First-principles data

Q: What does r2SCAN+rVV10 and r2SCAN give for RbGeI₃ in P2₁2₁2₁, no. 19?
A: The largest longitudinal component of the piezoelectric stress tensor in any direction is 0.03 C/m2, the effective d33 along the optimum direction is 1.7 pC/N, the maximum shear piezoelectric coefficient d is 11.7 pC/N, the hydrostatic d coefficient magnitude is 0.0 pC/N, the max. longitudinal piezo voltage constant g is 10.1 mV m/N and the max. thickness-mode k² is 0.0 %.

Task: estimate the r2SCAN result for ScRu₃C in Pm3̄m, no. 221.
Answer: upper limit of the phonon spectrum 738 1/cm, phonon band center 269 1/cm, Debye temperature ΘD based on the mean phonon frequency ⟨ω⟩ 517 K, widest phononic band gap 191 1/cm, vibrational energy at 0 K 50.1 meV atom⁻¹ and mass-specific isochoric heat capacity at 298 K 0.294 J/g·K

Q: What does r2SCAN+rVV10 and r2SCAN give for Ge(BF₄)₂ in C2, no. 5?
A: The C11 is 56.8 GPa, the C12 is 11.4 GPa, the C13 is 27.5 GPa, the C22 is 43.9 GPa, the C23 is 10.7 GPa and the C33 is 45.2 GPa.

Task: estimate the r2SCAN result for BaPt2S4 in P21/m (at 600 K).
Answer: median phonon group velocity (heat-carrying modes, minimum-κ direction) 1.3 km/s and median relaxation time of heat-carrying phonons along the lowest-κ direction 14 ps